At the r2SCAN level, La6RuPdPt2 in R3 shows an electrons per atom (filled shells, Pd 4d) of 9.2, a band centre from the Fermi level (filled shells, Pd 4d) of -3.45 eV, an electrons per atom (filled shells, Pt 5d) of 8.9 and a band centre from the Fermi level (filled shells, Pt 5d) of -3.83 eV. At the r²SCAN+rVV10 level, C7H19CoN12 in P-1 shows a field gradient Vzz (Co) of 2.28 ×10²¹ V/m², a field gradient's asymmetry (Co) of 0.87, a quadrupole coupling size (Co) of 23.1 MHz and a highest NQR line (Co) of 4.55 MHz.